DFT results

When the (10-10) surface of wurtzite GaAs (P63mc) (3.5 Å film) is calculated with HSE06@PBE, the calculated energy gap is 2.42 eV. Measurements on bulk GaAs (phase not stated) find a band gap of 1.4 eV (direct, absorption edge).
When the (110) facet of chalcopyrite copper indium diselenide (I-42d) (6.1 Å thin film) is calculated with DFT (PBEsol), the calculated energy gap is 0.61 eV. Experimentally, bulk CuInSe2 (I-42d) has a band gap of 1.01 eV.
When AuCu3-type Bi3La is calculated with LDA (VWN), the calculated energy gap is 0.00 eV.
When the (101) facet of InNaTe2 (I4/mcm) (10.8 Å thin film) is calculated with PBE0@PBE, the calculated energy gap is 2.24 eV.
When WNbTaHf2C5 (Cm) is calculated with r2SCAN+rVV10, the calculated energy gap is 0.00 eV.
We ran DFT (PBEsol) on cubic ZrO2 (Fm-3m) and found that its calculated energy gap is 3.32 eV. Experiment gives ZrO2 (Fm-3m) a band gap of 5.8 eV (cubic fluorite, indirect).
We ran HSE06@PBE on the (001) facet of baddeleyite-type hafnium oxide (10.5 Å thin film) and found that its calculated energy gap is 6.10 eV. As measured, bulk HfO2 (monoclinic, P21/c) has a band gap of 5.7 eV.
When a sheet of W3S4Se2 (Cm) (1 layer) is calculated with r2SCAN+D3(BJ), the calculated energy gap is 1.89 eV.
We ran rSCAN on Al2InScO6 (R3) and found that its calculated energy gap is 4.14 eV.
When the (10-11) facet of Na3As-type sodium antimonide (8.3 Å thin film) is calculated with revTPSS, the calculated energy gap is 0.48 eV. When Na3Sb (hexagonal, P63/mmc) is measured, the band gap is 1.1 eV (n-type photocathode).
When a (110) film of ZrSnS4 (about 8 Å thick ({100} on the underlying cubic axes), with Te for the outermost S) is calculated with HSE06@PBE, the calculated energy gap is 1.08 eV.
We ran HSE06 hybrid DFT on GaAlIn2P2As2 (Fmm2) and found that its calculated energy gap is 1.57 eV.